Computed values

* Bi4Te5S [Cm], holes: HSE06 with spin–orbit coupling thermoelectric power (TEP) at 900 K with doping of 1e+18 per cubic centimetre -5 μV K⁻¹, thermoelectric power (TEP) at 900 K with doping of 1e+19 per cubic centimetre 16 μV K⁻¹, thermoelectric power (TEP) at 900 K with doping of 1e+21 per cubic centimetre 98 μV K⁻¹
* V2Ga2Al7 [C2/m, #12]: DFT (r2SCAN) elastic stiffness C46 0.2 GPa